## ordered In0.2Ga0.2Al0.6Sb (space group R3m), R3m-ordered, unlike-pair fraction 21%
GGA-PBEsol results
energy difference ΔE with respect to the R3m arrangement having 14% dissimilar-atom pairs: -0.346 meV atom⁻¹

## AlGa2B2P5 (space group R3m), R3m-ordered, unlike-pair fraction 43%
GGA-PBEsol results
energy difference ΔE with respect to the R3m arrangement having 14% dissimilar-atom pairs: 11.49 meV atom⁻¹

## ordered CdS0.2Se0.2Te0.6 (space group R3m), R3m-ordered, unlike-pair fraction 7%
Stillinger-Weber (force field) results
energy difference ΔE with respect to the R3m arrangement having 14% dissimilar-atom pairs: 0.090 meV atom⁻¹

## Hg4Mg3Se7 (space group R3m), R3m-ordered, unlike-pair fraction 43%
B3LYP+SOC results
remark: doubtful: it includes the strain energy of another functional's geometry
energy difference ΔE with respect to the R3m arrangement having 14% dissimilar-atom pairs: 1.024 meV atom⁻¹

## Al3GaBAs5 (space group R3m), R3m-ordered, unlike-pair fraction 29%
GFN1-xTB (tight binding) results
remark: doubtful: it includes the strain energy of another functional's geometry
energy difference ΔE with respect to the R3m arrangement having 14% dissimilar-atom pairs: -8.961 meV atom⁻¹